An F atom (bonded to B, and to Hf of the surface; F-B 1.57 Å, F-surface Hf 2.08 Å) of intact adsorbed BF3 on bare, unpassivated (001) surface of the monoclinic polymorph of HfO$_2$ (coverage 0.95 per nm²) was studied in HSE06 ΔSCF on r²SCAN+rVV10 geometries (remark: its lab check passed, but had no case like this; the surface is metastable, as it has a lower form; partly dissociated, with a bond stretched by over 18%; at best metastable, as a reacted form is lower; a bond of the surface opens), where its F 1s core-level binding energy (CLBE, from the surface's pre-adsorption vacuum level, aligned to one measured peak) equals 692.51 eV.